Calculated properties

Compound  Symmetry  Case  Theory  Remark  Result  expt.
Na3AgI4  P-43m  -  PBE  -  volume 43.2 Å³ per atom  -
monoclinic Mo₆C₅ (110)  #12  13.2 Å thick layer  r2SCAN  -  mean distance to the nearest neighbour 2.044 Å; distance between the film's outermost nuclei 11.77 Å; shortest distance between two atoms 1.933 Å  -
BeZn2S3  P3m1  (11-20) surface, 3.7 Å film  r2SCAN  -  ionization energy 6.64 eV  -
Ba2CuO3  Immm  neutral Ba vacancy, 30-atom cell, from the pure elements  PBEsol  doubtful  formation energy 5.77 eV  -
fcc platinum  -  -  LDA  doubtful  density of states within about 0.4 eV of the Fermi level 1.543 states/eV per atom  -
Cd4TeSSe2  Pm  -  PBEsol  -  volume 28.8 Å³ per atom  -
zincblende boron monophosphide (110)  -  20.9 Å thick layer  PBE  -  calculated band gap 0.37 eV  bulk BP (F-43m): band gap = 2.0 eV (298 K)
rutile TiO2  P42/mnm  (101) surface, 7.4 Å film  LDA  -  electron affinity 4.96 eV  TiO2 (rutile, P42/mnm): electron affinity = 4 eV (single crystal, derived from Au barrier height, assuming effective mass 9 m0, Au Schottky barrier)
ScInGa2Al4O12  P1  -  MACE-MPA-0 (machine-learned potential)  -  volume 11.0 Å³ per atom  -
B2NP  Cm  O substituting for N (site 2 of 3), 1 in 6  PBE  -  lattice constant a 15.38 Å; lattice constant b 2.971 Å; lattice constant c 5.084 Å; mean distance from the doped site to its 4 nearest neighbours 1.988 Å; change in volume per atom 3.886 %  -
triclinic ordered NbBr₁.₅Cl₂.₅  #1  -  r2SCAN+D3(BJ)-ATM  -  electron effective mass 2.33 electron masses  -
CsI (caesium iodide)  -  thin (001)-oriented layer, ~8 Å thick, outermost Cs replaced by K  PBEsol  -  ionization energy 5.72 eV  -
Ir3Rh  I4/mmm  (100) surface, 5.7 Å film  PBEsol  -  surface energy 3.21 J/m²  -
rhombohedral GeSb₂Se₄  #160  -  HSE06  doubtful: the step to a band edge, which was taken from another method's bands, may not hold here  calculated band gap 0.34 eV  -
wurtzite magnesium telluride (101̄0)  -  7.9 Å thick layer  HSE06@PBE  -  ionization energy 6.36 eV  -
orthorhombic Sr₃P₄ (010)  #43  4.3 Å thick layer  r2SCAN  -  ionization energy 3.29 eV  -